ωB97M-V with measured sublimation enthalpies run on Rh(s) growth from the gas-phase reactants Rh(CH2CHCH2)3 + 9 O2 with 9 CO2 and 15/2 H2 as gaseous by-products (remark: this method missed its lab check) finished: enthalpy of reaction at 298 K = -38.68 eV
ωB97M-V with measured sublimation enthalpies and rev-vdW-DF2's formation energy of the solid run on the reaction Ta(CH3O)5(g) + 2 SiH4(g) → TaSi2(s) + 5 CO(g) + 23/2 H2(g) (remark: this method missed its lab check) finished: enthalpy of reaction at 298 K = 7.03 eV
ωB97M-V with measured sublimation enthalpies run on reaction Ir(acac)3(g) + 3/2 BH3(g) → Ir(s) + 3/2 BH2OC(CH3)(CHC(CH3)(O))(g) + 3/2 Hacac(g), Hacac: acetylacetone (enol), acac: acetylacetonate (remark: this method missed its lab check) finished: enthalpy of reaction at 298 K = -3.66 eV
ωB97M(2) with measured sublimation enthalpies and rev-vdW-DF2's formation energy of the solid run on the reaction Ni(iPr-amd)2(g) + Si2H6(g) → NiSi2(s) + 2 CH3CH(CH3)NCCH2(g) + 2 CH3CN(g) + C2H2(g) + 7 H2(g), iPr-amd: N,N'-diisopropylacetamidinate (remark: the same calculation in ωB97M-V missed its lab check) finished: enthalpy of reaction at 298 K = 6.13 eV
CCSD(T) with measured sublimation enthalpies and rev-vdW-DF2's formation energy of the solid run on deposition of NiSi(s) from Ni(PF3)4(g) and 1/3 Si3H8(g), releasing 4 PF3(g) and 4/3 H2(g) finished: enthalpy of reaction at 298 K = 0.48 eV
ωB97M-V with measured sublimation enthalpies run on molybdenum film growth reaction MoO2Cl2(g) + 3 HCOOH(g) → Mo(s) + 3 CO2(g) + 2 HCl(g) + 2 H2O(g) (remark: this method missed its lab check) finished: enthalpy of reaction at 298 K = -1.44 eV
ωB97M(2) with measured sublimation enthalpies and rev-vdW-DF2's formation energy of the solid run on reaction TiCl4(g) + 5/2 SiHCl3(g) + 3/2 H2(g) → TiSi(s) + 3/2 SiCl4(g) + 11/2 HCl(g) (remark: the same calculation in ωB97M-V missed its lab check) finished: enthalpy of reaction at 298 K = 3.63 eV
ωB97M-V with measured sublimation enthalpies and rev-vdW-DF2's formation energy of the solid run on gas-to-solid reaction forming one RuAl6(s) from Ru(CO)4(g) and 6 Al(CH3)3(g), with 4 CO(g) and 18 CH3(g) as by-products (remark: this method missed its lab check) finished: enthalpy of reaction at 298 K = 29.79 eV
ωB97M-V with measured sublimation enthalpies run on reaction Ru(acac)2(CO)2(g) + 3 AlH3(N(CH3)3)(g) → Ru(s) + 3 AlH2(acac)(g) + 3/2 N(CH3)3(g) + 3/2 HCN(g) + 4 H2(g), acac: acetylacetonate (remark: this method missed its lab check) finished: enthalpy of reaction at 298 K = -1.92 eV
ωB97M-V with measured sublimation enthalpies and rev-vdW-DF2's formation energy of the solid run on reaction 3 Mo(CO)6(g) + 1/3 Si3H8(g) → Mo3Si(s) + 18 CO(g) + 4/3 H2(g) (remark: this method missed its lab check) finished: enthalpy of reaction at 298 K = 4.96 eV
ωB97M-V with measured sublimation enthalpies and rev-vdW-DF2's formation energy of the solid run on reaction Ti(CH3)Cl3(g) + 21/4 SiH3Cl(g) → TiSi2(s) + SiCl3CH3(g) + 3/4 SiHCl3(g) + 3/2 SiCl2(g) + 15/2 H2(g) (remark: this method missed its lab check) finished: enthalpy of reaction at 298 K = -0.45 eV
ωB97M-V with measured sublimation enthalpies and rev-vdW-DF2's formation energy of the solid run on the reaction Ru(acac)3(g) + 4 SiH2I2(g) → RuSi(s) + SiI4(g) + 3 CH3CHO(g) + 2 CH3CCH(g) + 2 SiI2(g) + 3 CO(g) + 9/2 H2(g), acac: acetylacetonate (remark: this method missed its lab check) finished: enthalpy of reaction at 298 K = 7.83 eV
ωB97M-V with measured sublimation enthalpies and rev-vdW-DF2's formation energy of the solid run on reaction CoH(PF3)4(g) + SiCl4(g) + 3/2 H2(g) → CoSi(s) + 4 PF3(g) + 4 HCl(g) (remark: this method missed its lab check) finished: enthalpy of reaction at 298 K = 2.65 eV
CCSD(T) with measured sublimation enthalpies and rev-vdW-DF2's formation energy of the solid run on reaction Ti(C6H6)2(g) + Al(CH3)3(g) → TiAl(s) + 2 C6H6(g) + 3/4 C2H4(g) + 3/2 CH4(g) finished: enthalpy of reaction at 298 K = -0.79 eV
ωB97M-V with measured sublimation enthalpies and rev-vdW-DF2's formation energy of the solid run on reaction Sc(Me-amd)3(g) + 3 AlH3(N(CH3)3)(g) → Al3Sc(s) + 3 N(CH3)3(g) + 3 CH3CHNCH3(g) + 3 HCN(g) + 6 H2(g), Me-amd: N,N'-dimethylacetamidinate (remark: this method missed its lab check) finished: enthalpy of reaction at 298 K = 7.66 eV
ωB97M-V with measured sublimation enthalpies and rev-vdW-DF2's formation energy of the solid run on the reaction Pt(CH2CHCH2)2(g) + SiH3CH3(g) → PtSi(s) + CH3CHCH2(g) + C2H4(g) + C2H2(g) + 2 H2(g) (remark: this method missed its lab check) finished: enthalpy of reaction at 298 K = -0.30 eV
ωB97M-V with measured sublimation enthalpies and rev-vdW-DF2's formation energy of the solid run on reaction 7 Al(CH3CH(CH2)CH3)3(g) + TiF4(g) → Al3Ti(s) + 4 Al(CH3CH(CH2)CH3)2F(g) + 13 CH3C(CH2)CH3(g) + 13/2 H2(g) (remark: this method missed its lab check) finished: enthalpy of reaction at 298 K = 6.59 eV
ωB97M-V with measured sublimation enthalpies and rev-vdW-DF2's formation energy of the solid run on gas-to-solid reaction forming one WSi2(s) from WCl6(g) and 10 SiH3Cl(g), with 8 SiCl2(g) and 15 H2(g) as by-products (remark: this method missed its lab check) finished: enthalpy of reaction at 298 K = 4.69 eV
ωB97M(2) with measured sublimation enthalpies and rev-vdW-DF2's formation energy of the solid run on the reaction 5 Nb(CH3)3Cl2(g) + 3/2 Si2Cl6(g) + 17 H2(g) → Nb5Si3(s) + 15 CH4(g) + 19 HCl(g) (remark: the same calculation in ωB97M-V missed its lab check) finished: enthalpy of reaction at 298 K = -7.95 eV
ωB97M-V with measured sublimation enthalpies and rev-vdW-DF2's formation energy of the solid run on reaction MoI4(g) + 3/2 Si2H6(g) → MoSi2(s) + SiI4(g) + 9/2 H2(g) (remark: this method missed its lab check) finished: enthalpy of reaction at 298 K = -4.85 eV
ωB97M(2) with measured sublimation enthalpies and rev-vdW-DF2's formation energy of the solid run on reaction 1/2 [Al(N(CH3)2)3]2(g) + RuO4(g) + 11/2 H2(g) → RuAl(s) + 3 HN(CH3)2(g) + 4 H2O(g) (remark: the same calculation in ωB97M-V missed its lab check) finished: enthalpy of reaction at 298 K = -6.55 eV
ωB97M(2) with measured sublimation enthalpies and rev-vdW-DF2's formation energy of the solid run on reaction 2 Rh(acac)3(g) + 9 Al(N(CH3)2)3(g) + 15/2 H2(g) → Rh2Al9(s) + 6 CH3CHCH2(g) + 27 CH3NCH2(g) + 6 C2H4(g) + 12 H2O(g), acac: acetylacetonate (remark: the same calculation in ωB97M-V missed its lab check) finished: enthalpy of reaction at 298 K = 29.80 eV
ωB97M(2) with measured sublimation enthalpies and rev-vdW-DF2's formation energy of the solid run on reaction 2 Ni(Me-amd)2(g) + 1/2 Si2H6(g) → Ni2Si(s) + 4 CH3CHNCH3(g) + 4 HCN(g) + 7/2 H2(g), Me-amd: N,N'-dimethylacetamidinate (remark: the same calculation in ωB97M-V missed its lab check) finished: enthalpy of reaction at 298 K = 3.41 eV
ωB97M(2) with measured sublimation enthalpies and rev-vdW-DF2's formation energy of the solid run on reaction RhF6(g) + 7 AlI3(g) → RhAl(s) + 6 AlFI2(g) + 9/2 I2(g) (remark: the same calculation in ωB97M-V missed its lab check) finished: enthalpy of reaction at 298 K = -9.95 eV
ωB97M-V with measured sublimation enthalpies and rev-vdW-DF2's formation energy of the solid run on reaction Nb(CH3O)5(g) + 8 SiH2I2(g) → NbSi2(s) + 5 SiI3OCH3(g) + SiH3I(g) + 13/2 H2(g) (remark: this method missed its lab check) finished: enthalpy of reaction at 298 K = -4.45 eV
ωB97M(2) with measured sublimation enthalpies and rev-vdW-DF2's formation energy of the solid run on reaction 3 Ir(acac)3(g) + 10 SiH2I2(g) → Ir3Si5(s) + 5 SiI4(g) + 9/2 CH3CHCH2(g) + 9 CH2CO(g) + 9/2 C2H4(g) + 9/2 CO2(g) + 10 H2(g), acac: acetylacetonate (remark: the same calculation in ωB97M-V missed its lab check) finished: enthalpy of reaction at 298 K = 9.79 eV